First-principles data

Compound & Symmetry & Functional & Result \\
\hline
BiVO(PO$_4$) & No. 2 & r2SCAN+U & rms displacement along one axis at 298 K (Bi) 0.080 Å; rms displacement along one axis at 298 K (V) 0.074 Å; rms displacement along one axis at 298 K (P) 0.071 Å; rms displacement along one axis at 298 K (O) 0.091 Å \\
potassium scandium tin sulfide K$_2$Sc$_2$SnS$_6$ & No. 12 & r2SCAN+rVV10 & rms displacement along one axis at 298 K (K) 0.135 Å; rms displacement along one axis at 298 K (Sc) 0.098 Å; rms displacement along one axis at 298 K (Sn) 0.093 Å; rms displacement along one axis at 298 K (S) 0.097 Å \\
vanadium cobalt arsenide V$_4$Co$_5$As$_5$ & No. 82 & DFT (r2SCAN) & rms displacement along one axis at 298 K (V) 0.059 Å; rms displacement along one axis at 298 K (Co) 0.060 Å; rms displacement along one axis at 298 K (As) 0.063 Å \\
ordered In$_{0.5}$Al$_{0.5}$P & No. 115 & DFT (r2SCAN) & rms displacement along one axis at 298 K (In) 0.094 Å; rms displacement along one axis at 298 K (Al) 0.089 Å; rms displacement along one axis at 298 K (P) 0.086 Å \\
zinc iron chromium sulfide Zn$_3$FeCr$_8$S$_{16}$ & No. 160 & DFT (r2SCAN) & rms displacement along one axis at 298 K (Zn) 0.088 Å; rms displacement along one axis at 298 K (Fe) 0.084 Å; rms displacement along one axis at 298 K (Cr) 0.074 Å; rms displacement along one axis at 298 K (S) 0.078 Å \\
Sr(OH)Br & C2/m & DFT (r2SCAN) & rms displacement along one axis at 298 K (Sr) 0.128 Å; rms displacement along one axis at 298 K (O) 0.132 Å; rms displacement along one axis at 298 K (H) 0.217 Å; rms displacement along one axis at 298 K (Br) 0.142 Å \\
melilite-type Pr$_2$Be$_2$GeO$_7$ & - & DFT (r2SCAN) & rms displacement along one axis at 298 K (Pr) 0.063 Å; rms displacement along one axis at 298 K (Be) 0.073 Å; rms displacement along one axis at 298 K (Ge) 0.057 Å; rms displacement along one axis at 298 K (O) 0.075 Å \\
AgScSeS & No. 160 & DFT (r2SCAN) & rms displacement along one axis at 298 K (Ag) 0.207 Å; rms displacement along one axis at 298 K (Sc) 0.103 Å; rms displacement along one axis at 298 K (Se) 0.103 Å; rms displacement along one axis at 298 K (S) 0.098 Å \\
LaO (lanthanum monoxide) & No. 70 & r2SCAN+rVV10 & rms displacement along one axis at 298 K (La) 0.089 Å; rms displacement along one axis at 298 K (O) 0.100 Å \\
cesium gallium antimonide Cs$_2$GaSb$_2$ & No. 62 & r2SCAN+rVV10 & rms displacement along one axis at 298 K (Cs) 0.182 Å; rms displacement along one axis at 298 K (Ga) 0.138 Å; rms displacement along one axis at 298 K (Sb) 0.148 Å \\
Ca$_2$(CN$_2$)F$_2$ & No. 164 & DFT (r2SCAN) & rms displacement along one axis at 298 K (Ca) 0.089 Å; rms displacement along one axis at 298 K (C) 0.090 Å; rms displacement along one axis at 298 K (N) 0.105 Å; rms displacement along one axis at 298 K (F) 0.100 Å \\
cadmium indium tin arsenide CdIn$_2$SnAs$_4$ & No. 121 & r2SCAN+rVV10 & rms displacement along one axis at 298 K (Cd) 0.130 Å; rms displacement along one axis at 298 K (In) 0.114 Å; rms displacement along one axis at 298 K (Sn) 0.103 Å; rms displacement along one axis at 298 K (As) 0.105 Å \\
MgCd2ZnSe4 & I-4 & r2SCAN+rVV10 & rms displacement along one axis at 298 K (Mg) 0.125 Å; rms displacement along one axis at 298 K (Cd) 0.136 Å; rms displacement along one axis at 298 K (Zn) 0.125 Å; rms displacement along one axis at 298 K (Se) 0.115 Å \\
Sr-Ir-In compound SrIrIn$_2$ & No. 63 & DFT (r2SCAN) & rms displacement along one axis at 298 K (Sr) 0.105 Å; rms displacement along one axis at 298 K (Ir) 0.091 Å; rms displacement along one axis at 298 K (In) 0.098 Å \\
Tl$_2$Mn(H$_2$P$_2$O$_7$)$_2$·2H$_2$O & No. 2 & r2SCAN+U & rms displacement along one axis at 298 K (Tl) 0.186 Å; rms displacement along one axis at 298 K (Mn) 0.128 Å; rms displacement along one axis at 298 K (H) 0.185 Å; rms displacement along one axis at 298 K (P) 0.124 Å; rms displacement along one axis at 298 K (O) 0.155 Å \\
copper palladium fluoride CuPdF$_4$ & No. 14 & r2SCAN+rVV10 & rms displacement along one axis at 298 K (Cu) 0.113 Å; rms displacement along one axis at 298 K (Pd) 0.099 Å; rms displacement along one axis at 298 K (F) 0.131 Å \\
lanthanum zinc ruthenium oxide La$_2$ZnRuO$_6$ & No. 148 & DFT (r2SCAN) & rms displacement along one axis at 298 K (La) 0.083 Å; rms displacement along one axis at 298 K (Zn) 0.074 Å; rms displacement along one axis at 298 K (Ru) 0.060 Å; rms displacement along one axis at 298 K (O) 0.101 Å \\
Ba-Pd-Sn compound BaPdSn$_3$ & No. 107 & DFT (r2SCAN) & rms displacement along one axis at 298 K (Ba) 0.106 Å; rms displacement along one axis at 298 K (Pd) 0.097 Å; rms displacement along one axis at 298 K (Sn) 0.100 Å \\
BaCa(SeO$_4$)$_2$ & No. 148 & DFT (r2SCAN) & rms displacement along one axis at 298 K (Ba) 0.110 Å; rms displacement along one axis at 298 K (Ca) 0.105 Å; rms displacement along one axis at 298 K (Se) 0.094 Å; rms displacement along one axis at 298 K (O) 0.126 Å \\
barium holmium copper oxide BaHo$_2$CuO$_5$ & No. 62 & DFT (r2SCAN) & rms displacement along one axis at 298 K (Ba) 0.083 Å; rms displacement along one axis at 298 K (Ho) 0.060 Å; rms displacement along one axis at 298 K (Cu) 0.067 Å; rms displacement along one axis at 298 K (O) 0.080 Å \\
lanthanum cerium nitride LaCeN$_2$ & No. 166 & DFT (r2SCAN) & rms displacement along one axis at 298 K (La) 0.071 Å; rms displacement along one axis at 298 K (Ce) 0.067 Å; rms displacement along one axis at 298 K (N) 0.095 Å \\
Ge$_3$Sb$_4$O$_{12}$ & No. 220 & DFT (r2SCAN) & rms displacement along one axis at 298 K (Ge) 0.079 Å; rms displacement along one axis at 298 K (Sb) 0.084 Å; rms displacement along one axis at 298 K (O) 0.111 Å \\
NaCa2Al2(PO4)2(OH)F4·2H2O & P21/m & DFT (r2SCAN) & rms displacement along one axis at 298 K (Na) 0.114 Å; rms displacement along one axis at 298 K (Ca) 0.083 Å; rms displacement along one axis at 298 K (Al) 0.072 Å; rms displacement along one axis at 298 K (H) 0.141 Å; rms displacement along one axis at 298 K (P) 0.068 Å; rms displacement along one axis at 298 K (O) 0.089 Å \\
scandium titanium nitride Sc$_3$Ti$_5$N$_8$ & No. 166 & DFT (r2SCAN) & rms displacement along one axis at 298 K (Sc) 0.053 Å; rms displacement along one axis at 298 K (Ti) 0.059 Å; rms displacement along one axis at 298 K (N) 0.058 Å \\